Simulation summary

* hafnon (HfO4Si), complex formed by hydrogen at an interstitial site and a vacant oxygen site, charge -1, atom: Hf with 1 H at 1.92 Å and 7 O at 2.15 to 2.53 Å, 1.8 Å from the defect: HSE06 ΔSCF on r²SCAN geometries (remark: such values missed their lab check, which had only other elements; the frozen core may make Hf's shifts 10 to 20% too large) EB(Hf 4f) − EB(Hf 4f, perfect crystal) -1.19 eV